First-principles data

When an orthorhombic (Pca2_1) Hf₀.₅Zr₀.₅O₂(001) ferroelectric capacitor with Ti-terminated TiN(111) electrodes at zero bias (8 cation planes thick, ordered alloy, rock-salt TiN strained to fit the film, abrupt single-domain model, polarization counted from cubic fluorite, with 1 O removed for each outermost cation at its top interface, polarized toward the top interface) is calculated with PBEsol with a finer k-mesh on r2SCAN+rVV10 geometries (remark: not checked against measurements; an energy is sensitive to spin; the reference film became distorted at an interface; includes any change in the interface's reconstruction), the uncorrected reaction energy for oxygen loss from the stoichiometric interface, referred to O₂ at 0 K is 5.38 eV per O removed.